amorphous SiO₂ surface bearing 4.1 OH groups per nm², bis(cyclopentadienyl)ruthenium adsorbed on a full inhibitor layer of (dimethylamino)trimethylsilane (bound by SiMe3(NMe2) + H* → SiC3H9* + C2H7N; 2.8 per nm²), less one molecule per cell,, slab cell with a surface area of 1.45 nm² by r²SCAN+rVV10 (remark: one patch of a glass that a learned potential made; the slab has a lower form) => minimum C(molecule)–H(inhibitor) distance 2.65 Å, h(Ru) of the precursor above the uppermost heavy atom of the unperturbed layer 1.0 Å, Bader charge of the adsorbate 0.01 e